Calculated properties

gas-phase protolysis Cu(dmap)2 + HI → Cu(dmap)I + Hdmap, Hdmap: 1-dimethylamino-2-propanol, dmap: 1-dimethylamino-2-propoxide
functional: ωB97X-D3(BJ)
r_Cu–I (new bond in product 1): 2.44 Å
Mayer bond index for the Cu-I bond formed in the first product: 1.02
partial atomic charge (Hirshfeld) on Cu in product 1: 0.52 e
length of the newly formed H–O bond in the second product: 0.97 Å
H-O Mayer BO (bond formed, product 2): 0.96